Computed values

wurtzite SiC; DFT-PBE; energy per atom referenced to the R3m structure: 3.26 meV/atom
In6PAs2Sb3 [P3m1, trigonal]; DFT-PBEsol; softest optical mode frequency at q = 0 (negative if unstable): 23.68 cm-1
La2BiAl3O9 [P-3m1, trigonal]; DFT-PBEsol (remark: doubtful); electron band mass: 0.45 m_0
NaFeF3 [Cmcm, orthorhombic]; WC; magnetic moment: 0.80 μ_B/atom